Calculated properties

crystal	space group	theory	remark	result
NaBeN	Cmce	PET-OMat-S (machine-learned potential)	-	VRH shear modulus G 33.12 GPa; Young's modulus (Voigt–Reuss–Hill average) 85.92 GPa; ν (Hill average) 0.297; longitudinal sound velocity vl (polycrystalline) 7.094 km/s; transverse wave speed cT in a polycrystalline solid 3.811 km/s; Debye temperature ΘD from the average sound velocity 566.8 K
AuCdAlS3	Cm	SevenNet-0 (machine-learned potential)	-	VRH shear modulus G 13.24 GPa; Young's modulus (Voigt–Reuss–Hill average) 35.92 GPa; ν (Hill average) 0.357; longitudinal sound velocity vl (polycrystalline) 3.413 km/s; transverse wave speed cT in a polycrystalline solid 1.610 km/s; Debye temperature ΘD from the average sound velocity 188.5 K
Hg3S2Se	R3m, #160	DFT-PBEsol	-	VRH shear modulus G 14.97 GPa; Young's modulus (Voigt–Reuss–Hill average) 41.27 GPa; elastic constant C11 77.99 GPa; elastic constant C12 49.54 GPa; elastic constant C13 41.08 GPa; elastic constant C33 89.40 GPa
MgMn3SeSTe2	Pm	DFT-PBEsol	not the ground state	VRH shear modulus G 11.18 GPa; Young's modulus (Voigt–Reuss–Hill average) 30.61 GPa; highest spin moment of any atom 4.296 μB; ν (Hill average) 0.368; longitudinal sound velocity vl (polycrystalline) 3.535 km/s; transverse wave speed cT in a polycrystalline solid 1.613 km/s
K6Au2Se3S	R3, #146	PET-OMAD-S (machine-learned potential)	-	VRH shear modulus G 7.30 GPa; Young's modulus (Voigt–Reuss–Hill average) 19.36 GPa; highest Γ-point phonon frequency of the simulation cell 331.3 cm^-1; ΔE_mix vs. R-3c K3AuSe2 and R-3c K3AuS2 1.164 meV per atom; ν (Hill average) 0.326; longitudinal sound velocity vl (polycrystalline) 2.749 km/s
Y2Sc3N5	C2/m	DFT-PBEsol	-	VRH shear modulus G 142.1 GPa; Young's modulus (Voigt–Reuss–Hill average) 340.2 GPa; ν (Hill average) 0.197; longitudinal sound velocity vl (polycrystalline) 8.592 km/s; transverse wave speed cT in a polycrystalline solid 5.276 km/s; Debye temperature ΘD from the average sound velocity 747.9 K
Ca3Al4Zn2	P-62m, #189	MACE-MPA-0 (machine-learned potential)	-	VRH shear modulus G 28.65 GPa; Young's modulus (Voigt–Reuss–Hill average) 71.93 GPa; elastic constant C11 80.04 GPa; elastic constant C12 24.55 GPa; elastic constant C13 39.00 GPa; elastic constant C33 77.37 GPa
In5P4Sb	Cm, #8	MACE-MPA-0 (machine-learned potential)	-	VRH shear modulus G 24.62 GPa; Young's modulus (Voigt–Reuss–Hill average) 65.02 GPa; ν (Hill average) 0.321; empirically predicted hardness HV 3.717 GPa; longitudinal sound velocity vl (polycrystalline) 4.396 km/s; transverse wave speed cT in a polycrystalline solid 2.259 km/s
V5Pd	Cmmm, #65	MACE-MPA-0 (machine-learned potential)	-	VRH shear modulus G 60.57 GPa; Young's modulus (Voigt–Reuss–Hill average) 163.8 GPa; ν (Hill average) 0.352; longitudinal sound velocity vl (polycrystalline) 6.011 km/s; transverse wave speed cT in a polycrystalline solid 2.871 km/s; Debye temperature ΘD from the average sound velocity 402.7 K
Sc2RuNi	P4/mmm	PET-OMAD-S (machine-learned potential)	-	VRH shear modulus G 54.47 GPa; Young's modulus (Voigt–Reuss–Hill average) 142.3 GPa; elastic constant C11 219.0 GPa; elastic constant C12 79.19 GPa; elastic constant C13 77.13 GPa; elastic constant C33 199.3 GPa
TiWTaC3	Imm2	SevenNet-l3i5 (machine-learned potential)	-	VRH shear modulus G 132.4 GPa; Young's modulus (Voigt–Reuss–Hill average) 347.4 GPa; ν (Hill average) 0.312; longitudinal sound velocity vl (polycrystalline) 6.456 km/s; transverse wave speed cT in a polycrystalline solid 3.376 km/s; Debye temperature ΘD from the average sound velocity 510.4 K
Ba2CoO3	Immm, #71	CHGNet 0.3.0 (machine-learned potential)	-	VRH shear modulus G 22.00 GPa; Young's modulus (Voigt–Reuss–Hill average) 59.00 GPa; ν (Hill average) 0.341; longitudinal sound velocity vl (polycrystalline) 3.946 km/s; transverse wave speed cT in a polycrystalline solid 1.939 km/s; Debye temperature ΘD from the average sound velocity 247.2 K
SrRhGe3	I4mm, #107	PET-OMat-S (machine-learned potential)	-	VRH shear modulus G 27.43 GPa; Young's modulus (Voigt–Reuss–Hill average) 73.61 GPa; elastic constant C11 103.9 GPa; elastic constant C12 65.27 GPa; elastic constant C13 62.26 GPa; elastic constant C33 111.8 GPa
InAl3P3Sb	Pmm2, #25	DFT-PBEsol	-	VRH shear modulus G 36.70 GPa; Young's modulus (Voigt–Reuss–Hill average) 94.08 GPa; ν (Hill average) 0.282; empirically predicted hardness HV 5.542 GPa; longitudinal sound velocity vl (polycrystalline) 5.783 km/s
HfCu4Al	F-43m, #216	MACE-MPA-0 (machine-learned potential)	-	VRH shear modulus G 46.29 GPa; Young's modulus (Voigt–Reuss–Hill average) 125.0 GPa; elastic constant C11 178.8 GPa; elastic constant C12 119.4 GPa; elastic constant C44 62.29 GPa; ν (Hill average) 0.350
Ta2GaC	R3m	PET-MAD-S 1.6 (machine-learned potential)	-	VRH shear modulus G 98.57 GPa; Young's modulus (Voigt–Reuss–Hill average) 247.9 GPa; elastic constant C11 280.7 GPa; elastic constant C12 99.17 GPa; elastic constant C13 117.9 GPa; elastic constant C33 306.8 GPa
WPtGe	P4/nmm	PET-OMat-S (machine-learned potential)	-	VRH shear modulus G 35.77 GPa; Young's modulus (Voigt–Reuss–Hill average) 95.97 GPa; elastic constant C11 288.6 GPa; elastic constant C12 68.73 GPa; elastic constant C13 64.47 GPa; elastic constant C33 88.00 GPa
KAgMgSeS	P-1, #2	DFT-PBEsol	-	VRH shear modulus G 6.87 GPa; Young's modulus (Voigt–Reuss–Hill average) 18.36 GPa; ν (Hill average) 0.337; longitudinal sound velocity vl (polycrystalline) 2.771 km/s; transverse wave speed cT in a polycrystalline solid 1.375 km/s
MoSi3C4	P3m1, #156	MACE-MPA-0 (machine-learned potential)	-	VRH shear modulus G 116.6 GPa; Young's modulus (Voigt–Reuss–Hill average) 290.4 GPa; elastic constant C11 360.6 GPa; elastic constant C12 99.86 GPa; elastic constant C13 100.1 GPa; elastic constant C33 388.4 GPa
Hf2ZrPtS8	C2/m, #12	MACE-MPA-0 (machine-learned potential)	-	VRH shear modulus G 20.48 GPa; Young's modulus (Voigt–Reuss–Hill average) 53.01 GPa; ν (Hill average) 0.294; longitudinal sound velocity vl (polycrystalline) 3.563 km/s; transverse wave speed cT in a polycrystalline solid 1.925 km/s; Debye temperature ΘD from the average sound velocity 226.5 K
CaYCuSi	F-43m, #216	PET-OMat-S (machine-learned potential)	-	VRH shear modulus G 34.31 GPa; Young's modulus (Voigt–Reuss–Hill average) 86.06 GPa; elastic constant C11 94.60 GPa; elastic constant C12 40.26 GPa; elastic constant C44 40.10 GPa; ν (Hill average) 0.254
SrCaS2O8	P-3m1	MACE-MPA-0 (machine-learned potential)	-	VRH shear modulus G 21.82 GPa; Young's modulus (Voigt–Reuss–Hill average) 56.99 GPa; elastic constant C11 92.31 GPa; elastic constant C12 45.65 GPa; elastic constant C13 27.15 GPa; elastic constant C33 67.21 GPa
ZnAu2Al	P63/mmc, #194	PET-OMat-S (machine-learned potential)	-	VRH shear modulus G 23.15 GPa; Young's modulus (Voigt–Reuss–Hill average) 64.83 GPa; elastic constant C11 163.0 GPa; elastic constant C12 85.06 GPa; elastic constant C13 90.63 GPa; elastic constant C33 123.8 GPa
Pb2SiGeC2	P3m1, #156	PET-MAD-S 1.6 (machine-learned potential)	-	VRH shear modulus G 26.49 GPa; Young's modulus (Voigt–Reuss–Hill average) 68.52 GPa; elastic constant C11 155.2 GPa; elastic constant C12 52.15 GPa; elastic constant C13 9.10 GPa; elastic constant C33 84.50 GPa
TiNbAl4	F-43m, #216	PET-MAD-S 1.6 (machine-learned potential)	-	VRH shear modulus G 103.2 GPa; Young's modulus (Voigt–Reuss–Hill average) 244.6 GPa; elastic constant C11 272.1 GPa; elastic constant C12 58.23 GPa; elastic constant C44 100.7 GPa; ν (Hill average) 0.185
ZrAgCd2	P4/mmm, #123	MACE-MPA-0 (machine-learned potential)	-	VRH shear modulus G 33.42 GPa; Young's modulus (Voigt–Reuss–Hill average) 86.21 GPa; elastic constant C11 88.55 GPa; elastic constant C12 54.72 GPa; elastic constant C13 56.65 GPa; elastic constant C33 105.3 GPa
Cs4TlF5	I4	PET-MAD-S 1.6 (machine-learned potential)	-	VRH shear modulus G 9.92 GPa; Young's modulus (Voigt–Reuss–Hill average) 26.04 GPa; elastic constant C11 42.71 GPa; elastic constant C12 14.18 GPa; elastic constant C13 12.24 GPa; elastic constant C33 45.89 GPa
CdHg2ZnTe4	I-4	DFT-PBEsol	-	VRH shear modulus G 16.05 GPa; Young's modulus (Voigt–Reuss–Hill average) 42.90 GPa; elastic constant C11 56.43 GPa; elastic constant C12 37.11 GPa; elastic constant C13 37.26 GPa; elastic constant C33 56.68 GPa
CsZnScF6	P312, #149	SevenNet-l3i5 (machine-learned potential)	-	VRH shear modulus G 11.19 GPa; Young's modulus (Voigt–Reuss–Hill average) 29.69 GPa; elastic constant C11 59.92 GPa; elastic constant C12 31.76 GPa; elastic constant C13 16.15 GPa; elastic constant C33 31.05 GPa
SrCaAu2Sn2	P-3m1, #164	SevenNet-0 (machine-learned potential)	-	VRH shear modulus G 15.94 GPa; Young's modulus (Voigt–Reuss–Hill average) 43.22 GPa; elastic constant C11 95.94 GPa; elastic constant C12 56.37 GPa; elastic constant C13 33.84 GPa; elastic constant C33 49.47 GPa
Sc3Ru2Ga	P4/mmm	PET-OMat-S (machine-learned potential)	-	VRH shear modulus G 51.23 GPa; Young's modulus (Voigt–Reuss–Hill average) 133.2 GPa; elastic constant C11 193.1 GPa; elastic constant C12 68.67 GPa; elastic constant C13 80.39 GPa; elastic constant C33 154.3 GPa
InAlSe2	R3m, #160	DFT-PBEsol	-	VRH shear modulus G 29.53 GPa; Young's modulus (Voigt–Reuss–Hill average) 74.39 GPa; elastic constant C11 93.22 GPa; elastic constant C12 33.25 GPa; elastic constant C13 29.59 GPa; elastic constant C33 92.96 GPa